Calculated properties

compound; symmetry; case; functional; remark; result; experiment
AsTe; Fm3̄m; -; DFT (LDA); -; E_f 0.06 eV/atom; -
α-Li₃N; -; +2% biaxial strain in the (0001) plane; DFT-PBE; -; "unit cell dimension a 3.707 Å; cell length c 3.857 Å; D_calc 1.260 g/cm^3; avg. NN distance rNN 2.034 Å; shortest Li–neighbor distance in the first coordination shell 1.929 Å; longest Li bond length in the first coordination shell 2.140 Å"; "unstrained Li3N (P6/mmm): density = 1.27 g/cm³; unstrained Li3N (hexagonal, P6/mmm): a = 3.652, c = 3.866 Å"
antifluorite Li2S; Fm-3m; -; PET-OMAD-S+D3(BJ) (machine-learned potential); -; "speed of sound (longitudinal, polycrystalline) 7.219 km/s; polycrystalline shear wave velocity 4.518 km/s; Debye temperature from elastic wave velocities 612.5 K"; -
SnGeO₄; I4₁/a; -; DFT-PBE; -; E_f -1.49 eV/atom; -
MnTe; P6₃/mmc; +1% biaxial strain in the (11-20) plane; DFT-PBEsol; -; strain perpendicular to the (112̄0) plane -0.617 %; -
Cd₅SSe₂Te₂; R3m; -; DFT-PBE; -; E_f -0.53 eV/atom; -
ZrCr₆Ge₆; P6/mmm; -; DFT-PBE; -; maximum spin magnetic moment on a single atom 0.000 μB; -
BaPbH₆; R3̄m; at 4 GPa; DFT-PBE; -; calculated energy gap 0.00 eV; -
beta-NiGa; -; -3% biaxial strain in the (110) plane, other dimensions held; DFT-PBEsol; -; "avg. NN distance rNN 2.414 Å; shortest Ni–neighbor distance in the first coordination shell 2.414 Å; longest Ni bond length in the first coordination shell 2.464 Å"; -
orthorhombic GeS; Pnma; -; GW (G₀W₀@PBEsol); -; calculated energy gap 1.40 eV; band gap = 1.77 eV (298 K)
ScTi₃N₄; Pm3̄m; -2% biaxial strain in the (001) plane; GFN1-xTB (tight binding); -; "energy difference ΔE with respect to the unstrained lattice 7.138 meV per atom; mean in-plane stress σ∥ (positive = tensile) -6.949 GPa"; -
CaAl2ZrO6; R32; at 4.5 GPa; DFT-PBEsol; -; volumetric strain -2.192 %; -
Na₂TiO₃; C2/c; +1% uniaxial strain along [001]; r²SCAN0; -; calculated Eg^dir 6.172 eV; -
1T-PtSe₂; P3̄m1; -1% uniaxial strain along [0001]; DFT (LDA); -; "D(E) averaged from about 0.2 eV below to about 0.2 eV above EF 0.247 states/eV per atom; average electron speed at the Fermi level 5.034 10⁵ m/s; energy difference ΔE with respect to the unstrained lattice 0.419 meV per atom; uniaxial tensile stress (negative in compression) -0.574 GPa"; -
AuSbO₂; P3m1; -; DFT-PBEsol; doubtful; electron effective mass 0.88 m0; -
NbW; Cmmm; -; DFT-PBEsol; -; D(E) averaged from about 0.2 eV below to about 0.2 eV above EF 0.625 states/eV per atom; -